Q: What does PBEsol give for the (010) surface of ZrTiC2 (Pmmn) (9.0 Å film)?
A: The γ<sub>surf</sub> is 1.74 J/m2.

Q: What does RPBE give for Mg2CdZn3O6 (R3)?
A: The computed band gap is 1.27 eV.

Task: estimate the PBEsol result for a neutral H interstitial in NaI (Fm-3m) (32-atom cell).
Answer: total magnetization of the cell 1 μB

Q: What does PET-MAD-S 1.6 (machine-learned potential) give for the (010) surface of Nb<sub>2</sub>O<sub>5</sub> (Pmmn) (d<sub>slab</sub> = 12.9 Å)?
A: The γ<sub>surf</sub> is 0.77 J/m2.